| Crystal | Symmetry | Functional | Atomic volume [A^3/atom] |
|---|---|---|---|
| Be2Lu2Ba2O7 | R-3m, no. 166 | DFT-PBE | 20.5 |